First-principles data

Formula; Space group; System; Theory; Remark; Calculated bandgap [eV]; observed
C14H10; P2_1, #4; at 3 gigapascals; r2SCAN+D3(BJ); -; 2.71; -
B20 chromium monosilicide; -; -1.5% (110) biaxial strain; vdW-DF; -; 0.00; unstrained CrSi (P213): band gap = 0 eV (metallic, no gap)
HfRe2S3Se2Te; Cm, #8; -; PBE0; doubtful: the step to a band edge, which was taken from another method's bands, may not hold here; 1.53; -
platinum diselenide; Pa-3, #205; -; HSE06 hybrid DFT; -; 0.00; PtSe2 (1T, P-3m1): band gap = 0.62 eV (film, bilayer, scanning tunneling spectroscopy)